{"compound": "R-3m SrCN2(11-20) on top of R-3c Al2O3(01-12)", "method": "r2SCAN+rVV10 with HSE06 band edges", "valence offset (film less substrate) [eV]": 0.703, "conduction offset (film less substrate) [eV]": -3.08}
{"compound": "P63/mmc MoTe2(0001) on R-3m BaGeF6(11-20)", "method": "r2SCAN+rVV10", "work of separation [J/m²]": 0.229, "shortest distance across [Å]": 3.12, "interface dipole [eV]": -0.0173}
{"compound": "P63/m PrBr3(10-11) on P-3m1 CaMg2N2(0001), fit 2", "method": "r2SCAN+rVV10 with HSE06 band edges", "remark": "4f levels left out", "valence offset (film less substrate) [eV]": -3.65, "conduction offset (film less substrate) [eV]": -2.64}
{"compound": "Pb(111) on TiO2(110) (rutile structure)", "method": "r2SCAN+rVV10", "spacing [Å]": 2.31}
{"compound": "HfSi2 on AlGaAs2(001)", "method": "DFT (r2SCAN)", "interface energy [J/m²]": -0.0423}
{"compound": "F-43m CuBr(100) on Fd-3m ZnGa2O4(100), coincidence cell 2", "method": "r2SCAN+rVV10", "work of separation [J/m²]": 1.17, "shortest distance across [Å]": 1.92, "interface dipole [eV]": 0.101}
{"compound": "Al2O3(100) (β-gallia structure)–Zn(0001) interface", "method": "r2SCAN+rVV10", "spacing [Å]": 3.10}
{"compound": "amorphous SiO0.44N1.04 on a GaN substrate", "method": "dielectric-dependent PBE0", "remark": "a learned potential made the glass", "calculated insulator gap [eV]": 5.79}